DFT results

YIn2Al2N5 [Cm], uniaxial ε_[010] = +2%, ε_⊥ = 0 by RPBE => hole effective mass (harmonic mean over directions) 1.873 m_0